Simulation summary

When ordered Zn₂.₅Cd₀.₅BPO₇ [P1] is calculated with HSE, the theoretical band-gap energy is 4.96 eV.

When the (110) surface of Mg₂La₃In [P4/mmm] (thickness t = 11.0 Å) is calculated with HISS, the theoretical band-gap energy is 0.00 eV.

When the (100) surface of BaAuAgGe2 [I-4m2] (9.1 Å film) is calculated with r2SCAN+SOC, the theoretical band-gap energy is 0.00 eV.

We ran PBEsol+DMFT on the (110) surface of FePtCu [Imm2] (thickness t = 8.6 Å) and found that its theoretical band-gap energy is 0.00 eV.